Computed values

| Formula | Symmetry | System | Method | Remark | Result |
|---|---|---|---|---|---|
| cubic dititanium carbide | - | - | PET-OMAD-S (machine-learned potential) | - | cell volume per atom 13 Å³/atom |
| calcium palladium indium nitride (Ca<sub>2</sub>PdInN) | P4/mmm, no. 123 | - | mBEEF | - | cell volume per atom 20 Å³/atom |
| Fe-Ga-Al-Sn compound Fe<sub>4</sub>GaAlSn<sub>2</sub> | Pmmm, no. 47 | - | PBEsol | - | min. optical phonon freq. at Γ (imag. as negative) 88.91 cm^-1 |
| Pb3SnS2Se2 | Cmmm | - | HSE06 | - | calculated smallest valence-to-conduction band gap at the same k-point 0.180 eV |
| Y-Zn-Ga compound YZnGa | P6<sub>3</sub>mc, no. 186 | under 4 GPa pressure | HSE06 | without LO-TO splitting | maximum zone-center phonon frequency (no LO-TO splitting) 228 cm^-1 |
| La<sub>6</sub>Al<sub>2</sub>NO | Fm-3m, no. 225 | - | HSE06 | doubtful | density of electronic states g(E) within roughly 0.2 eV on either side of the Fermi level 0.358 states/eV per atom |
| Li2AgIrCl6 | P-3m1 | - | r²SCAN | without LO-TO splitting | maximum zone-center phonon frequency (no LO-TO splitting) 343 cm^-1 |
| Zn<sub>4</sub>SSe<sub>2</sub>Te | I-42m, no. 121 | - | r2SCAN+rVV10+SOC | - | m<sub>e</sub>* 0.13 m_e |
| Zr<sub>2</sub>Si<sub>3</sub>C<sub>4</sub>Ge | I-4m2, no. 119 | - | HSE06 | - | density of electronic states g(E) within roughly 0.2 eV on either side of the Fermi level 0.121 states/eV per atom |
| Au-Cu-Li compound AuCu<sub>3</sub>Li<sub>4</sub> | P4/mmm, no. 123 | - | r²SCAN | - | density of electronic states g(E) within roughly 0.2 eV on either side of the Fermi level 0.272 states/eV per atom |
| ordered Sn<sub>0.125</sub>Si<sub>0.875</sub> | P-4m2, no. 115 | +0.5% biaxial strain parallel to (001) | PET-MAD-S 1.6 (machine-learned potential) | - | total energy per atom referenced to zero strain 0.451 meV atom⁻¹; mean biaxial stress (tension positive) 0.660 GPa |
| PtSeTe | C2/m, no. 12 | - | PBEsol | - | formation energy per atom -0.4 eV atom⁻¹ |
| sodium silver antimonide (Na<sub>3</sub>Ag<sub>3</sub>Sb<sub>2</sub>) | R-3m, no. 166 | - | r²SCAN | - | min. optical phonon freq. at Γ (imag. as negative) 42.52 cm^-1 |
| zinc-blende silicon carbide | - | +4.5% biaxial strain parallel to (111) | r²SCAN | - | min. optical phonon freq. at Γ (imag. as negative) 701.3 cm^-1 |
| wurtzite CdSe | P63mc | +2% biaxial strain in the (10-10) plane | Stillinger-Weber (force field) | - | min. optical phonon freq. at Γ (imag. as negative) 72.15 cm^-1 |
| Pt-Mg-Ga compound Pt<sub>2</sub>MgGa | P4/mmm, no. 123 | - | WC | - | cell volume per atom 15 Å³/atom |
| Ag2CdI4 | P-42m | - | GFN1-xTB (tight binding) | - | elastic constant C<sub>13</sub> 11.19 GPa; elastic constant C<sub>33</sub> 20.30 GPa; elastic constant C<sub>44</sub> 9.03 GPa; ν (Hill average) 0.302; polycrystalline P-wave velocity 2.031 km s⁻¹; transverse elastic wave velocity in the polycrystal 1.081 km s⁻¹ |
| magnesium zinc hafnium oxide (Mg<sub>3</sub>Zn<sub>3</sub>HfO<sub>8</sub>) | C2/m, no. 12 | - | HSE06 | doubtful | m<sub>h</sub>* (harmonic average over directions) 0.848 m_e |
| Mg<sub>4</sub>ZnS<sub>2</sub>Te<sub>3</sub> | R3m, no. 160 | - | r²SCAN | - | m<sub>h</sub>* (harmonic average over directions) 0.414 m_e |
| scandium indium telluride (ScInTe<sub>2</sub>) | P6<sub>3</sub>/mmc, no. 194 | - | HSE06 | - | formation energy per atom -1.0 eV atom⁻¹ |
| InGa<sub>4</sub>P<sub>2</sub>Sb<sub>3</sub> | R3m, no. 160 | under 4 GPa pressure | r2SCAN+SOC | - | calculated band-gap energy 0.0 eV |
| scandium gallium oxide (ScGaO<sub>3</sub>) | C2/m, no. 12 | - | r²SCAN | - | m<sub>e</sub>* 0.42 m_e |
| AgAlSeTe | I2<sub>1</sub>2<sub>1</sub>2<sub>1</sub>, no. 24 | - | PBEsol+D3 | - | calculated band-gap energy 1.0 eV |
| InAl2N3 | P-3m1 | at 3 GPa | HSE06+BSE | - | index of refraction n at a wavelength of 589 nm accounting for electron-hole attraction 2.492 |
| TaTi3CN3 | P4mm | - | PBEsol+DMFT | - | largest long-lived d-shell local moment in the paramagnetic state 0.096 μ_B; largest instantaneous d-electron local moment 1.478 μ_B; quasiparticle mass renormalisation 1.137 |
| In<sub>3</sub>Ga<sub>3</sub>P<sub>5</sub>As | P3m1, no. 156 | - | PBEsol | without LO-TO splitting | maximum zone-center phonon frequency (no LO-TO splitting) 367 cm^-1 |
| Sr-Au-Ga compound SrAu<sub>3</sub>Ga<sub>2</sub> | P6/mmm, no. 191 | - | PBEsol | - | incompressibility 90 GPa |
| NbTiSiGe<sub>3</sub> | C2, no. 5 | - | LDA | - | density of electronic states g(E) within roughly 0.2 eV on either side of the Fermi level 0.338 states/eV per atom |
| YWO4 | Cmmm | - | HSE06 | doubtful: a missing or small moment may come from starting with too little spin, or none | density of electronic states g(E) within roughly 0.2 eV on either side of the Fermi level 0.345 states/eV per atom |
| indium gallium aluminum nitride (In<sub>2</sub>GaAl<sub>2</sub>N<sub>5</sub>) | R3m, no. 160 | - | PBEsol | - | min. optical phonon freq. at Γ (imag. as negative) 60.86 cm^-1 |
| BeZnGe<sub>2</sub>As<sub>4</sub> | I-4, no. 82 | +1% strain along the [110] axis, no transverse cell relaxation | SevenNet-l3i5+D3(BJ) (machine-learned potential) | without LO-TO splitting | maximum zone-center phonon frequency (no LO-TO splitting) 506 cm^-1 |
| CsIF | I4/mmm, no. 139 | - | PBEsol | - | elastic constant C<sub>13</sub> 14.28 GPa; elastic constant C<sub>33</sub> 60.76 GPa; elastic constant C<sub>44</sub> 3.87 GPa; ν (Hill average) 0.335; polycrystalline P-wave velocity 2.430 km s⁻¹; transverse elastic wave velocity in the polycrystal 1.211 km s⁻¹ |